Calculated properties

ScS4 (P4/mcc) by MACE-MPA-0 (machine-learned potential) → volume 21.3 Å³ per atom
CoMn2VO6 (R3) by PBEsol (remark: doubtful) → volume 9.3 Å³ per atom